DFT results

| compound | symmetry | functional | result |
|---|---|---|---|
| tetragonal Ag1 Hf2 N1 Zr1 | No. 123 | r2SCAN | mean Bader charge (Hf) 1.30 e; mean Bader charge (Zr) 1.37 e; mean Bader charge (Ag) -1.81 e; mean Bader charge (N) -2.16 e |
| hexagonal B2 Fe3 U1 | No. 191 | r2SCAN | mean Bader charge (U) 1.22 e; mean Bader charge (Fe) 0.04 e; mean Bader charge (B) -0.67 e |
| Ac2Au4ZnSi3 | P-4m2 | r2SCAN | mean Bader charge (Ac) 1.79 e; mean Bader charge (Au) -1.11 e; mean Bader charge (Zn) 0.29 e; mean Bader charge (Si) 0.18 e |
| tetragonal Ag2 Hg1 O2 | No. 96 | r2SCAN | mean Bader charge (Ag) 0.51 e; mean Bader charge (Hg) 0.94 e; mean Bader charge (O) -0.98 e |